{"formula": "MgHgSn2P4", "sg": "I-4", "xc": "HSE", "theoretical band gap Eg [eV]": 1.36}
{"formula": "Au7In2Ga2", "sg": "C2/m", "case": "at 5 GPa", "xc": "HSE", "theoretical band gap Eg [eV]": 0.00}
{"formula": "CuAl2-type FeSn2", "case": "-2.4% (001) biaxial strain, out-of-plane dimension fixed", "xc": "WC", "theoretical band gap Eg [eV]": 0.00}
{"formula": "Cd1 Pb2 S3", "sg": "I4/mmm, No. 139", "xc": "DSH", "theoretical band gap Eg [eV]": 0.92}
{"formula": "Ag2 Ir1 Mn3", "sg": "Pm, No. 6", "case": "-2% (001) biaxial strain", "xc": "HSE", "theoretical band gap Eg [eV]": 0.00}
{"formula": "Bi1 O3 V1", "sg": "Pm-3m, No. 221", "xc": "PBEsol+DMFT", "remark": "not the ground state", "theoretical band gap Eg [eV]": 0.00}
{"formula": "In2SnS", "sg": "Pmn21", "case": "on the lattice of In2SnSe", "xc": "HSE", "theoretical band gap Eg [eV]": 0.00}
{"formula": "scheelite-type KTcO4", "case": "+1.6% (001) biaxial strain, out-of-plane dimension fixed", "xc": "HSE", "theoretical band gap Eg [eV]": 4.81}
{"formula": "Co1 Fe4 Pt3", "sg": "C2/m, No. 12", "xc": "HISS", "theoretical band gap Eg [eV]": 0.00}
{"formula": "Cd1 Cu2 S3 Se1 Sn1", "sg": "Cm, No. 8", "case": "ordering with Cm symmetry, 50% of pairs unlike", "xc": "HSE", "theoretical band gap Eg [eV]": 0.00}
{"formula": "3R-CuInO2", "case": "+3% shear, axes [1-100] and [11-20]", "xc": "HISS", "remark": "doubtful: the k-points may have missed a band edge, or a crossing of bands", "theoretical band gap Eg [eV]": 2.66}
{"formula": "A15 Nb3Sn", "sg": "Pm-3n, No. 223", "xc": "HISS", "theoretical band gap Eg [eV]": 0.00, "experiment": "band gap 0 eV (A15, a metal, no gap)"}
{"formula": "Te1 Zn1", "sg": "P42/mnm, No. 136", "xc": "HSE", "theoretical band gap Eg [eV]": 2.24, "experiment": "Te1 Zn1 (cubic, F-43m): band gap 2.28 eV (300 K, direct)"}
{"formula": "Cd4 Hg1 Se5 Te1 Zn1", "sg": "Cm, No. 8", "xc": "HSE", "theoretical band gap Eg [eV]": 0.97}
{"formula": "In3As2Sb", "sg": "P-3m1", "xc": "WC", "theoretical band gap Eg [eV]": 0.00}
{"formula": "Hf1 Si4 Ta1 W2", "sg": "Pmmm, No. 47", "xc": "DFT-LDA", "theoretical band gap Eg [eV]": 0.00}
{"formula": "Cu2 Ga1 Te4 Zn1", "sg": "I-4, No. 82", "xc": "HSEsol", "theoretical band gap Eg [eV]": 0.00}
{"formula": "MgZnO2", "sg": "I-42d", "case": "+1.5% biaxial strain in the (001) plane, other dimensions held", "xc": "GGA-PBEsol", "theoretical band gap Eg [eV]": 1.82, "experiment": "Mg0.5Zn0.5O (alloy): band gap 4.5 eV (film)"}
{"formula": "C4H12Br6O4Ta2", "sg": "P-1, No. 2", "case": "under an applied pressure of 0.5 GPa", "xc": "HSE06+D3(BJ)", "theoretical band gap Eg [eV]": 3.59}
{"formula": "Mn3 Rh1", "sg": "P-4m2, No. 115", "xc": "BEEF-vdW", "theoretical band gap Eg [eV]": 0.00}
{"formula": "Co3 Mn1 Ni3 Pt1", "sg": "P4mm, No. 99", "xc": "HSE", "remark": "doubtful: the cell isn't fully relaxed", "theoretical band gap Eg [eV]": 0.00}
{"formula": "Al2 Ca3 S5 Se1", "sg": "R3, No. 146", "xc": "r²SCANh", "theoretical band gap Eg [eV]": 3.18}
{"formula": "Mn1 Te4 Ti1", "sg": "C2/m, No. 12", "xc": "rev-vdW-DF2", "theoretical band gap Eg [eV]": 0.00}
{"formula": "C6 Ge2 Si5 Sn3", "sg": "P3m1, No. 156", "case": "+1.6% (0001) biaxial strain", "xc": "HSE", "theoretical band gap Eg [eV]": 0.00}
{"formula": "Ag2 O3", "sg": "Fdd2, No. 43", "case": "-2% (100) biaxial strain", "xc": "HSE", "theoretical band gap Eg [eV]": 1.72}
{"formula": "F6 Ga1 Sn1 Tl1", "sg": "P3, No. 143", "xc": "DFT-LDA", "theoretical band gap Eg [eV]": 3.74}
{"formula": "Cd3 N2", "sg": "P-3m1, No. 164", "xc": "r²SCAN", "theoretical band gap Eg [eV]": 0.00}
{"formula": "C6H12N3OP", "sg": "R3m", "xc": "HSE12s", "theoretical band gap Eg [eV]": 5.61}
{"formula": "As4 Pd4 Y3", "sg": "Immm, No. 71", "xc": "HSE", "theoretical band gap Eg [eV]": 0.00}
{"formula": "gamma-CsPbI3", "case": "+1.5% (001) biaxial strain", "xc": "M06-SX", "theoretical band gap Eg [eV]": 3.42}
{"formula": "AuSnBi", "sg": "I4mm", "case": "on the lattice of AgSnBi", "xc": "DFT-LDA", "theoretical band gap Eg [eV]": 0.00}
{"formula": "Nb2 V1 W3", "sg": "P4/mmm, No. 123", "xc": "HSE", "theoretical band gap Eg [eV]": 0.00}